Rb4ThMo4O16 (space group C2/c), interstitial O; r²SCAN with HSE06 band edges (remark: further charges may be stable); zero phonon line (hole capture at charge -2): 2.86 eV; relaxation energy (hole capture at charge -2): 1.34 eV; mean phonon energy (hole capture at charge -2): 45 meV; lower bound on the Huang Rhys factor (hole capture at charge -2): 29.6; classical barrier to nonradiative capture (hole capture at charge -2): 0.43 eV; emission peak if radiative (hole capture at charge -2): 1.52 eV